Formula & Case & Functional & Remark & O 1s core-level shift (CLS) from the mean O binding energy in the pristine film [eV] \\
\hline
amorphous InGaZnO4 (cooled at 270 K/ps) & O atom (of a hydroxyl; neighbours Ga at 1.87 Å (which has 4 O), In at 2.14 Å (6 O); H at 1.022 Å; 1.02 Å from the defect) at interstitial H (charge +1; as a hydroxyl; nearest metals Ga at 2.3 Å, Zn at 2.5 Å, Zn at 2.7 Å, In at 2.8 Å and In at 3.5 Å) & r2SCAN ΔSCF & a learned potential made the glass; includes a lasting rearrangement of the glass; without the cell's charged background, about 0.2 eV higher per unit of positive charge & 0.91 \\